HSE06 run on c-silicon, complex formed by a C substitutional and a Pt substitutional (C(Si)–Pt(Si)), charge -1, spin 1/2, about Cs symmetry, nucleus: Si with 4 Si at 2.35 to 2.39 Å, 5.44 Å from the atom with the most spin (remark: the isotropic part lacks core polarization) finished: ²⁹Si principal hyperfine coupling constant (smallest in magnitude) = -31.4 MHz, intermediate-magnitude principal value of the ²⁹Si hyperfine tensor = -31.5 MHz, silicon-29 hyperfine interaction along the principal axis of strongest coupling = -37.8 MHz
HSE06 run on α-quartz silica [No. 154], Ge-for-Si substitution (Ge(Si)), charge -1, spin 1/2, about C1 symmetry, nucleus: Si with 4 O at 1.58 to 1.63 Å, 3.22 Å from the atom with the most spin (remark: a lower, rearranged state exists; the isotropic part lacks core polarization) finished: ²⁹Si principal hyperfine coupling constant (smallest in magnitude) = -25.2 MHz, intermediate-magnitude principal value of the ²⁹Si hyperfine tensor = -25.2 MHz, silicon-29 hyperfine interaction along the principal axis of strongest coupling = -28.9 MHz
HSE06 run on beta-Si3N4 [P63/m], P on N's site, charge +1, spin 1/2, on the N site with 3 Si at a mean 1.73 Å, about C3h symmetry, nucleus: Si with 4 N at 1.72 to 1.74 Å, 3.97 Å from the atom with the most spin, mean of 6 alike (remark: this charge is never the stable one; the isotropic part lacks core polarization) finished: ²⁹Si principal hyperfine coupling constant (smallest in magnitude) = -0.18 MHz, intermediate-magnitude principal value of the ²⁹Si hyperfine tensor = -0.31 MHz, silicon-29 hyperfine interaction along the principal axis of strongest coupling = -0.87 MHz
HSE06 run on 4H-silicon carbide, complex formed by a B-for-C substitution and interstitial C (B(C)–C(i)), 4H polytype, charge 0, spin 1/2, on the quasi-cubic site of C, about Cs symmetry, nucleus: Si with 3 C at 1.86 to 1.87 Å and 1 B at 1.87 Å, 2.88 Å from the atom with the most spin (remark: this charge is never the stable one; the isotropic part lacks core polarization) finished: ²⁹Si principal hyperfine coupling constant (smallest in magnitude) = -116 MHz, intermediate-magnitude principal value of the ²⁹Si hyperfine tensor = -116 MHz, silicon-29 hyperfine interaction along the principal axis of strongest coupling = -156 MHz